Simulation summary

r2SCAN meta-GGA gives Cs2GeW3O12 (space group C2) a Bader volume averaged over Cs sites of 34.5 Å3, a Bader volume averaged over Ge sites of 5.9 Å3, a Bader volume averaged over W sites of 8.8 Å3 and a Bader volume averaged over O sites of 13.6 Å3.

r2SCAN+U gives TlCu2SnF8 (space group P-1) a Tl 6s partial density of states at the Fermi level per eV per Tl atom of 0.015, a Tl 6p partial density of states at the Fermi level per eV per Tl atom of 0.033, a Cu 3d partial density of states at the Fermi level per eV per Cu atom of 1.79, a Sn 5s partial density of states at the Fermi level per eV per Sn atom of 0.039, a Sn 5p partial density of states at the Fermi level per eV per Sn atom of 0.010 and a F 2p partial density of states at the Fermi level per eV per F atom of 0.081.

r2SCAN meta-GGA predicts that Y5Se2S5 (space group C2/m) has an Y 4d partial density of states at the Fermi level per eV per Y atom of 0.25, a Se 4p partial density of states at the Fermi level per eV per Se atom of 0.015 and a S 3p partial density of states at the Fermi level per eV per S atom of 0.023.

r2SCAN+rVV10 predicts that Cs3PbHg2Cl9 (space group P-3m1) has a calculated smallest direct gap including spin–orbit coupling (SOC) of 1.56 eV.

r2SCAN meta-GGA predicts that YCo6Ge6 (space group Immm) has a Bader partial charge averaged over Y sites of 1.65 e, a Bader partial charge averaged over Co sites of -0.14 e and a Bader partial charge averaged over Ge sites of -0.13 e.

r2SCAN meta-GGA predicts that Sc2RhAs2 (space group P63/mmc) has an unscreened free-carrier plasma energy ħω_p of 3.80 eV, a minimum unscreened plasma energy over polarizations of 2.34 eV, a lowest plasmon energy of 17.07 eV, a fraction of incident sunlight absorbed by an opaque specimen of 53 %, a T_lum (film thickness 10 nm) of 29 % and a width of the hyperbolic frequency range of 0.00 eV.

r2SCAN+U+rVV10 predicts that Cs3TiCl6 (cesium hexachlorotitanate(III)) (space group C2/c) has a valence-band effective DOS at 300 K of 5.2e+20 cm^-3, a ΔE to next VB (same spin) of 0.00 eV and a magnitude of the VBM offset between spin channels of 1.76 eV.

r2SCAN meta-GGA predicts that Ag3In2Sn (space group Cmcm) has a ρλ figure of merit along the worst transport axis of 14.4 ×10⁻¹⁶ Ω m².